DFT results

Task: estimate the HSE06+D3 result for orthorhombic SiH<sub>3</sub>Cl in #36.
Answer: theoretical band gap 6.86 eV

Task: estimate the DFT-LDA result for monoclinic Mn<sub>3</sub>IrRhSe<sub>8</sub> in #8 (remark: not the ground state).
Answer: magnetic moment 0.82 μB per atom

Q: What does HSEsol give for cubic RbPbRhF<sub>6</sub> in #216 (at 6 GPa)?
A: The theoretical band gap is 4.21 eV.

Q: What does DFT (PBEsol) give for ScGaMgO4 in R3m?
A: The static dielectric constant is 15.2.

Q: What does GFN1-xTB (tight binding) give for trigonal Ge<sub>3</sub>Si<sub>2</sub>C in #156 (at 8 GPa)?
A: The theoretical band gap is 0.00 eV.

Q: What does DFT (PBEsol) give for Ca2Si3O8 in C2/m (-1% biaxial strain in the (001) plane)?
A: The volume is 10.3 Å³ per atom.

Q: What does non-SCC DFTB+LJ (tight binding) give for triclinic C<sub>30</sub>H<sub>12</sub>O<sub>4</sub> in #2 (at 4 GPa) (remark: doubtful)?
A: The hole mass (harmonic mean over directions) is 3.264 m_e.

Q: What does DFT (PBEsol) give for monoclinic K<sub>2</sub>YBiS<sub>4</sub> in #10?
A: The elastic Debye temperature is 288.9 K.

Q: What does hybrid DFT (HSE06) give for orthorhombic Ba<sub>3</sub>ZnO<sub>4</sub> in #38?
A: The volume is 22.2 Å³ per atom.

Q: What does HSEsol+SOC give for orthorhombic Mg<sub>2</sub>ZrTaN<sub>4</sub> in #74 (ordered Imma structure with 46% unlike-atom pairs)?
A: The density of states within about 0.4 eV of the Fermi level is 0.175 states/eV per atom.

Q: What does r2SCAN+rVV10 give for orthorhombic Ca<sub>2</sub>In in #36 (remark: doubtful: it includes the strain energy of another functional's geometry)?
A: The energy relative to the P-62m structure is 111.6 meV/atom.

Q: What does DFT (PBEsol) give for trigonal LaMnSbO<sub>6</sub> in #149 (at 9 GPa) (remark: doubtful)?
A: The hole mass (harmonic mean over directions) is 3.294 m_e.